DFT results

Within optB88-vdW//rev-vdW-DF2, the reaction Ru(CH2CHCH2)2(cod)* → Ru(cyclo[CCH2CH2CHCHCH2CH2CH])(CH2CHCH2)2* + H* on Ru(0001) precovered with 7.5 NH per nm² (1.59 nm² cell, cod: 1,5-cyclooctadiene) (remark: the same calculation in rev-vdW-DF2 missed its lab check on clean surfaces' barriers; the layer has a lower arrangement that the search missed; it binds differently on the clean surface) is found to have an E_TS(covered) − E_TS(clean), both relative to the gas phase of 1.02 eV.

Within rev-vdW-DF2, the reaction Rh(C2H4)2(Cp)* → Rh(C2H4)2* + (Cp)* on Rh(111) precovered with 10.2 O per nm² (1.57 nm² surface supercell) (remark: this method missed its lab check on clean surfaces' barriers; the barrier may be too high, as the path starts above the reactants' lowest state; the clean surface's value is doubtful; DFT didn't follow the whole path; it binds differently on the clean surface) is found to have an E_TS(covered) − E_TS(clean), both relative to the gas phase of 1.18 eV.

Within rev-vdW-DF2, the reaction CH3CH2OH* → CH3CH2O* + H* on Ir(111) precovered with 1.9 (EtCp) per nm² (1.61 nm² cell) (remark: this method missed its lab check on clean surfaces' barriers; it binds differently on the clean surface; the clean surface's cell may differ in width) is found to have an E_TS(covered) − E_TS(clean), both relative to the gas phase of 0.10 eV.

the surface step NH₃* + Cl* → NH₂* + HCl* on an Mo(321) slab carrying 7.2 preadsorbed Cl atoms per nm² (1.11 nm² surface supercell) was studied in rev-vdW-DF2 (remark: this method missed its lab check on clean surfaces' barriers; the barrier may be too high, as the path starts above the reactants' lowest state; the layer rearranges into a higher form than its reference, and a lower one may exist; it binds differently on the clean surface), where its E_TS(covered) − E_TS(clean), both relative to the gas phase equals 0.50 eV.

Within rev-vdW-DF2, the elementary step Ni(CO)₄* → Ni(CO)₃* + CO* on the Al/Ni termination of NiAl(110) in the presence of 22.4 preadsorbed Ni atoms/nm² (0.94 nm² surface supercell) (remark: this method missed its lab check on clean surfaces' barriers; the clean surface was searched harder than the layer; the clean surface's value is doubtful) is found to have an E_TS(covered) − E_TS(clean), both relative to the gas phase of -0.68 eV.